We ran r2SCAN meta-GGA on a Ta substitutional on Fe (12-fold site) in Fe3Al2Si3 (space group P-1, no. 2) (1 of 12 replaced) (remark: doubtful) and found that its net spin moment of the cell is 1 μB and its largest spin moment on one atom is 1.180 μB.
When C14 TiCr2 (space group P63/mmc, no. 194) is calculated with r²SCAN+rVV10, the density of states within about 0.4 eV of the Fermi level is 0.664 states/eV per atom.
When a neutral vacancy on the In sublattice (site 2 of 3) in Sc2In3Ga3N8 (space group Cm, no. 8) (relative to the pure elements, supercell of 32 atoms) is calculated with HSE06 hybrid DFT (remark: doubtful: it includes the strain energy of another functional's geometry), the formation energy is 6.1 eV.
We ran HISS on CdHgSSe(100) (space group Pmn21, no. 31) (thickness t = 4.2 Å) and found that its ionization potential is 6.6 eV.
We ran DFT (PBEsol) on La4AgAu3 (space group Pm, no. 6) and found that its formation energy is -0.7 eV per atom.
We ran BEEF-vdW on a Si substitutional on As (next to 3 Mo and 1 Nb) in MoNbAs3 (space group C2/m, no. 12) (1 of 18 replaced) and found that its density of states within about 0.4 eV of the Fermi level is 0.494 states/eV per atom.
We ran AM05 on a Si substitutional on Ge in Ag2ZnGeTe4 (space group I-4, no. 82) (1 of 4 replaced) (remark: doubtful: it includes the strain energy of another functional's geometry) and found that its substitution energy is -0.1 eV.
We ran BEEF-vdW on a Hf substitutional on Ti (12-fold site) in Ti6CuGa2 (space group P-62m, no. 189) (1 of 18 replaced) and found that its density of states within about 0.4 eV of the Fermi level is 1.189 states/eV per atom.
When BaMnP2S8(11-20) (space group P-3, no. 147) (thickness t = 8.7 Å) is calculated with HSEsol (remark: doubtful: the gap is so narrow that the bands may be crossed or inverted), the theoretical band gap is 0.1 eV.
We ran r2SCAN meta-GGA on Al6P5As (space group C2, no. 5) and found that its formation energy is -0.7 eV per atom.
When a P substitutional on S in YAgSSe (space group R-3m, no. 166) (1 of 8 replaced) is calculated with r2SCAN meta-GGA, the net spin moment of the cell is 1 μB and the largest spin moment on one atom is 0.398 μB.
We ran r2SCAN meta-GGA on Ni8Zn3Hg3Ge2 (space group Amm2, no. 38) and found that its formation energy is 0.0 eV per atom.
We ran r²SCAN+D3(BJ)-ATM on a neutral vacancy on the Au sublattice (13-fold site) in Au4CuGa2 (space group Pbam, no. 55) (relative to the pure elements, supercell of 28 atoms) and found that its formation energy is 0.5 eV.
When a neutral vacancy on the Cl sublattice in MgMnBi2S4Cl2 (space group C2/m, no. 12) (relative to the pure elements, supercell of 30 atoms) is calculated with DFT (PBEsol) (remark: not the ground state), the formation energy is 3.3 eV.
When Ba2LaRuS5O (space group I4mm, no. 107) is calculated with DFT (PBEsol) (remark: not the ground state), the volume is 23 Å³ per atom.
We ran PET-MAD-S 1.6 (machine-learned potential) on SrYSb (space group I4/mmm) and found that its elastic constant C44 is 25.25 GPa and its Poisson's ratio (Hill average) is 0.237.
When Ta5Pt (space group Cmmm) is calculated with DFT (PBEsol), the density of states within about 0.2 eV of the Fermi level is 0.767 states/eV per atom.
When Pd2InPb3 (space group Fmm2, no. 42) is calculated with DFT (PBEsol), the volume is 22 Å³ per atom.
We ran rev-vdW-DF2 on Sb2Te5 (space group C2/m, no. 12) (remark: doubtful) and found that its lattice constant a is 14.83 Å, its lattice constant c is 8.877 Å and its mean distance to the nearest neighbour is 2.959 Å.
When Sb substituting for Sn in Zr5Sn3P (space group P63/mcm) (1 in 12) is calculated with BEEF-vdW (remark: doubtful: it includes the strain energy of another functional's geometry), the substitution energy is -0.4 eV.
When the (001) surface of K2UO4 (space group I4/mmm) (6.6 Å film) is calculated with DFT (PBEsol), the surface energy is 0.2 J/m².
We ran r²SCAN+SOC on a Nb substitutional on Ti (site 1 of 5) in Ti5Ta3N4 (space group P4mm, no. 99) (1 of 20 replaced) (remark: doubtful: it includes the strain energy of another functional's geometry) and found that its substitution energy is 0.3 eV.
When WPt2Ni(100) (space group I4/mmm, no. 139) (thickness t = 3.8 Å) is calculated with HSE06 hybrid DFT, the density of states within about 0.2 eV of the Fermi level is 0.922 states/eV per atom.
When Sr2Ta2O7 (space group C2/m, no. 12) is calculated with DFT (PBEsol), the formation energy is -3.0 eV per atom.